Simulation summary

r2SCAN+rVV10 predicts that a Sn atom (bonded to 4 N, and to N of the surface) of intact adsorbed Sn(NMe2)4 on amorphous Si3N4 slab terminated by NH2 (4.3 nm⁻²) and NH (4.3 nm⁻²) (coverage 0.86 per nm²) (remark: one small patch, and a learned potential made the glass; the surface is metastable, as it has a lower form; partly dissociated, with a bond stretched by over 18%; a bond of the surface opens) has a shortest bond length Sn-N of 2.05 Å, a longest bond length Sn-N of 2.40 Å, a bond length Sn-N (to the surface) of 2.25 Å and a height above the adsorbate-free surface's top heavy atom of 1.3 Å.
r2SCAN+rVV10 predicts that a Sn atom (bonded to 3 N and C) of gaseous tris(dimethylamido)(methyl)tin (SnMe(NMe2)3) (isolated molecule) has a shortest bond length Sn-N of 2.03 Å, a longest bond length Sn-N of 2.04 Å and a bond length Sn-C of 2.14 Å.
r2SCAN+rVV10 predicts that a Sn atom (in C9H27N3Sn; bonded to 3 N and C, and to O of the surface) of reacted Sn(iPr)(NMe2)3 (turned into C9H27N3Sn (with H2 from the slab, on O)) on α-cristobalite SiO2(101) with 4.9 single silanols per nm² (coverage 0.61 per nm²) (remark: other products may be lower) has a shortest bond length Sn-N of 2.08 Å, a longest bond length Sn-N of 2.30 Å, a bond length Sn-C of 2.18 Å, a bond length Sn-O (to the surface) of 2.05 Å and a height above the adsorbate-free surface's top heavy atom of 2.0 Å.
r2SCAN+rVV10 predicts that a Sn atom (bonded to 4 N, and to 2 O of the surface) of intact adsorbed Sn(NMe2)4 on clean amorphous InGaZnO4 surface (coverage 0.86 per nm²) (remark: one small patch, and a learned potential made the glass) has a shortest bond length Sn-N of 2.07 Å, a longest bond length Sn-N of 2.39 Å, a shortest bond length Sn-O (to the surface) of 2.08 Å, a longest bond length Sn-O (to the surface) of 2.28 Å and a height above the adsorbate-free surface's top heavy atom of 0.5 Å.